Computed values

crystal & system & theory & remark & FE switching barrier height [meV per 4-atom cell] \\
\hline
single-layer GeSe with the SnS-type structure & at +2% biaxial strain, uniform polarization reversal at fixed lattice & r²SCAN & not checked against measurements & 544.08 \\
single-layer SnTe with the SnS-type structure & at -2% biaxial strain, uniform polarization reversal at fixed lattice & r2SCAN+rVV10 & not checked against measurements & 1.43 \\